1. ordered SnS0.4Te0.6 (space group Cm, no. 8): DFT-LDA average volume per atom 27.5 Å3/atom
2. SrMg2As2O8 (space group R-3, no. 148): DD-r2SCANH computed lowest direct bandgap 7.547 eV
3. intermetallic HfPt2Ni (space group P4/mmm, no. 123): DFT-LDA density of states within about 0.2 eV of the Fermi energy 0.212 states/eV per atom, average Fermi velocity 3.020 10⁵ m/s
4. silver gold tin antimonide (Ag7AuSn2Sb2) (space group Fmm2, no. 42): PET-MAD-S 1.6 (machine-learned potential) G_H 13.38 GPa, modulus of elasticity (Hill average) 37.90 GPa, highest zone-center phonon frequency of the computed cell 145.2 cm-1, Ag4SnSb–Au4SnSb mixing energy (P4mm endmembers as reference) 1.496 meV atom⁻¹, Poisson's ratio (Voigt–Reuss–Hill average) 0.416, aggregate compressional wave velocity V_P 3.126 km/s
5. gallium aluminum phosphide (GaAl2P3) (space group P3m1, no. 156), +3% uniaxial strain parallel to [0001]: GW (G₀W₀@PBE) computed lowest direct bandgap 2.845 eV
6. LiAgGa2Se3Te (space group P1, no. 1): r2SCAN meta-GGA (remark: without LO-TO splitting) highest phonon wavenumber at q = 0 (without LO–TO splitting) 326 cm-1
7. magnesium palladium oxide (Mg2PdO4) (space group Cmmm, no. 65): GGA-PBEsol E_form -1.88 eV/atom
8. ordered Hf0.5Zr0.5SSe (space group Cm, no. 8), +3% uniaxial deformation along [010], cell otherwise fixed: r2SCAN+D3(BJ) computed lowest direct bandgap 1.097 eV
9. Li3MoO3F3 (space group R3, no. 146), under 6 GPa: r2SCAN+D3(BJ)-ATM static dielectric constant κ 8.2
10. hafnium tin selenide (Hf5SnSe12) (space group F222, no. 22): GGA-PBEsol G_H 22.03 GPa, modulus of elasticity (Hill average) 56.14 GPa, highest zone-center phonon frequency of the computed cell 237.9 cm-1, Poisson's ratio (Voigt–Reuss–Hill average) 0.274, aggregate compressional wave velocity V_P 3.139 km/s, polycrystalline transverse sound velocity 1.750 km/s
11. ZrSn2S2Se4 (space group P3m1, no. 156), +1.2% uniaxial strain parallel to [0001]: HSE06+D3(BJ) computed E_g 1.09 eV
12. intermetallic SrPt2ZnAl (space group I-4m2, no. 119): MACE-MPA-0 (machine-learned potential) G_H 26.92 GPa, modulus of elasticity (Hill average) 73.03 GPa, elastic stiffness constant C11 115.4 GPa, elastic stiffness constant C12 52.31 GPa, elastic stiffness constant C13 78.90 GPa, elastic stiffness constant C33 126.5 GPa
13. intermetallic HfIr2Ga (space group I4/mmm, no. 139), ε_biax = -1.6% in the (001) plane: TM density of states within about 0.2 eV of the Fermi energy 0.259 states/eV per atom, average Fermi velocity 8.376 10⁵ m/s
14. Zn2Cd3SSe4 (space group Imm2), +1.5% biaxial strain in the (001) plane: GGA-PBEsol ΔE vs. the undeformed cell 1.924 meV atom⁻¹, ⟨σ_∥⟩ (tension positive) 0.812 GPa
15. intermetallic BaLa2Ir (space group R3m, no. 160): r2SCAN meta-GGA (remark: without LO-TO splitting) highest phonon wavenumber at q = 0 (without LO–TO splitting) 136 cm-1
16. intermetallic Pt5In (space group C2/m, no. 12): GGA-PBEsol average volume per atom 15.7 Å3/atom
17. CSi3 (space group C2/m, no. 12): GFN1-xTB (tight binding) density of states within about 0.2 eV of the Fermi energy 0.069 states/eV per atom
18. half-Heusler ZrNiGe (space group F-43m, no. 216), ε_biax = +3% in the (001) plane: SG4 ΔE vs. the undeformed cell 25.36 meV atom⁻¹, ⟨σ_∥⟩ (tension positive) 7.973 GPa
19. MgTiPd2 (space group Immm): HSE06 hybrid DFT computed E_g 0.00 eV
20. ordered In0.25Ga0.5Al0.25P (space group P-42m, no. 111): DD-r2SCANH computed lowest direct bandgap 2.376 eV
21. intermetallic Mo2CrMn3 (space group R-3m, no. 166), ε_biax = +1% in the (0001) plane: GGA-PBEsol density of states within about 0.2 eV of the Fermi energy 1.455 states/eV per atom, ΔE vs. the undeformed cell 3.347 meV atom⁻¹, ⟨σ_∥⟩ (tension positive) 4.574 GPa
22. yttrium aluminum gallium nitride (YAl2Ga2N5) (space group R3m, no. 160): r2SCAN meta-GGA E_form -1.08 eV/atom
23. BiSbSTe2 (space group Cm, no. 8), +2% uniaxial deformation along [010], cell otherwise fixed: DFT-LDA computed E_g 0.35 eV
24. hafnium titanium telluride (Hf2TiTe6) (space group R-3, no. 148): DFT-LDA (remark: doubtful: it includes the strain energy of another functional's geometry) E_form -0.75 eV/atom
25. gold zinc tin sulfide (Au2ZnSnS4) (space group I-42m, no. 121): HSE06 hybrid DFT m_e* 0.07 m_e
26. ordered Mg0.5Cd0.25Zn0.25S (space group P-4m2, no. 115): GGA-PBEsol bulk modulus B 63 GPa
27. In2BiSbS2 (space group Cm), -1% uniaxial strain along [010]: r2SCAN+D3(BJ) ΔE vs. the undeformed cell 0.544 meV atom⁻¹, uniaxial stress (tension positive) -0.589 GPa
28. barium magnesium oxide (BaMgO2) (space group P3121, no. 152): HSE06 hybrid DFT computed E_g 4.76 eV
29. RbNaAu4P2 (space group I-4): ωB97X computed lowest direct bandgap 4.667 eV
30. ordered Hf0.75Ti0.25Ir (space group Imm2, no. 44), ε_biax = -1.5% in the (100) plane: SCAN density of states within about 0.2 eV of the Fermi energy 0.618 states/eV per atom
31. intermetallic LaTiCu2Ga (space group I-4m2, no. 119): r2SCAN+SOC average volume per atom 18.6 Å3/atom
32. yttrium indium copper oxide (YInCu2O4) (space group P2/m, no. 10): HSE06 hybrid DFT (remark: doubtful: it includes the strain energy of another functional's geometry) YCuO2–InCuO2 mixing energy (R-3m endmembers as reference) 25.72 meV atom⁻¹